Calculated properties

clean CoO(100) surface, reaction Co(CF3COO)* + CF3COOH(g) → Co(CF3COO)2* + H* (on O) at a top Co atom (originally bonded to 5 O), A = 1.42 nm² per surface cell by rev-vdW-DF2//r2SCAN+rVV10 (remark: not checked against measurements; includes a rearrangement of the surface; its electronic state is in doubt) -> reaction energy of ligand uptake -1.96 eV
β-ZrF4(100) plus one ZrF4 formula unit, reaction Zr(acnac)2* + F* + Hacnac(g) → Zr(acnac)3* + HF(g) (acnac = 4-iminopent-2-en-2-olate) at the added Zr atom (originally bonded to 6 F), A = 1.54 nm² per surface cell by r2SCAN+rVV10 (remark: not checked against measurements; a state may be metastable) -> reaction energy of ligand uptake 0.35 eV
fluorinated monoclinic HfO2(-111), with 18.3 F per nm², reaction Hf* + F* + CH3COOH(g) → Hf(CH3COO)* + HF(g) at a top Hf atom (originally bonded to 6 F; already out on the surface, 6.3 Å from its lattice site), in a rebuilt form of the surface, 1.31 nm² cell by r2SCAN+rVV10 (remark: not checked against measurements; the surface has many rebuilt forms, and lower ones may exist; the surface is metastable, as it has a lower form) -> reaction energy of ligand uptake -0.62 eV
α-AlF3(01-12) with a single AlF3 ad-unit, reaction Al(CH3COO)2* + F* + CH3COOH(g) → Al(CH3COO)3* + HF(g) at the added Al atom (originally bonded to 5 F), A = 1.92 nm² per surface cell by RPBE//r2SCAN+rVV10 (remark: not checked against measurements; a state is an ion pair, not a neutral adsorbed molecule; a state may be metastable) -> reaction energy of ligand uptake 0.63 eV
fluorinated α-Al2O3(0001) with 10.2 F/nm², reaction AlI* + F* + SiI4(g) → AlI2* + SiFI3(g) at a top Al atom (originally bonded to 3 F and 3 O), rebuilt surface geometry, in-plane cell area 1.37 nm² by ωB97M-V//r2SCAN+rVV10 (remark: not checked against measurements; a state may be metastable; the surface has many rebuilt forms, and lower ones may exist) -> reaction energy of ligand uptake 0.05 eV
(-111)-oriented β-ZrF4 surface, reaction Zr(C2H5)3* + F* + C2H6(g) → Zr(C2H5)4* + HF(g) at a top Zr atom (originally bonded to 6 F), A = 1.80 nm² per surface cell by ωB97M-V//r2SCAN+rVV10 (remark: not checked against measurements) -> reaction energy of ligand uptake 2.84 eV
GaF3(01-12) surface with one added formula unit of GaF3, reaction GaBr2* + F* + SiBr4(g) → GaBr3* + SiFBr3(g) at the added Ga atom (originally bonded to 6 F), A = 2.01 nm² per surface cell by rev-vdW-DF2//r2SCAN+rVV10 (remark: not checked against measurements; a state may be metastable) -> reaction energy of ligand uptake -0.72 eV
GaN(0001), with three F for every four top Ga atoms, reaction Ga* + F* + HCOOH(g) → Ga(HCOO)* + HF(g) at a top Ga atom (originally bonded to 3 N and 3 F), 1.40 nm² cell by RPBE//r2SCAN+rVV10 (remark: not checked against measurements; the polar slab has an unscreened field) -> reaction energy of ligand uptake -0.81 eV
HfOF2 in the amorphous phase, reaction Hf* + F* + Sn(acac)2(g) → Hf(acac)* + SnF(acac)(g) at a top Hf atom (originally bonded to 6 F), A = 1.39 nm² per surface cell by rev-vdW-DF2//r2SCAN+rVV10 (remark: not checked against measurements; one site of one small amorphous model) -> reaction energy of ligand uptake -0.74 eV